{"compound": "CoAl (cobalt aluminide)", "space_group": "Pm-3m", "system": "interstitial Br diffusion, Br2 pressure of 1 bar, dilute limit assumed, compound phases excluded", "method": "r2SCAN + harmonic transition-state theory", "remark": "not checked against measurements; run without spin, though r2SCAN would give the crystal moments; the small cell strains the interstitial, raising its energy; the small cell strains the saddle, raising its energy", "base-10 logarithm of the permeability in atoms per meter per second at 100 °C": -132.0, "base-10 logarithm of the permeability in atoms per meter per second at 400 °C": -65.4, "base-10 logarithm of the permeability in atoms per meter per second at 800 °C": -34.5}
{"compound": "NbAl3 (niobium trialuminide)", "space_group": "I4/mmm", "system": "interstitial N diffusion, along the fastest axis, which lies in the (001) plane, N2 pressure of 1 bar, dilute-solution approximation, ignoring compound phases", "method": "r2SCAN + harmonic transition-state theory", "remark": "not checked against measurements", "base-10 logarithm of the permeability in atoms per meter per second at 100 °C": -8.0, "base-10 logarithm of the permeability in atoms per meter per second at 400 °C": 3.6, "base-10 logarithm of the permeability in atoms per meter per second at 800 °C": 9.1}